Computed values

baddeleyite-type hafnia, molybdenum-on-hafnium substitution (Mo$_{Hf}$), net magnetization 2 μB (q = 0), 3 μB (q = -1) | HISS (remark: the host also self-traps holes; such values missed their lab check) | vertical emission energy for radiative hole capture at charge state -1: 3.01 eV | vertical optical ionization energy, hole to the valence band, initial charge state 0: 5.94 eV